crystal	space group	method	result
ZnAg₂SiTe₄	I-42m, no. 121	r2SCAN meta-GGA	hole mass (harmonic mean over directions) 0.187 m_e
PdNiCu₄	P4/mmm, no. 123	HSE06 hybrid DFT	lowest optical phonon at the zone centre (negative if imaginary) 95.82 cm⁻¹
BaRhZn₂	R-3m, no. 166	HSE06 hybrid DFT	lowest optical phonon at the zone centre (negative if imaginary) 46.49 cm⁻¹
FeTaO4	I-4m2	PET-OMat-S (machine-learned potential)	volume 12.8 Å³ per atom